First-principles data

r2SCAN+rVV10 run on dimerized Si(100)-(2×1) slab bearing one NH₂ per dimer along one side of the row and one H per dimer along the other, reaction Si-H* + HfCl4 → Si-HfCl3* + HCl, supercell area of 1.18 nm² finished: length of the Hf-Si bond created by the reaction, measured in the product = 2.93 angstrom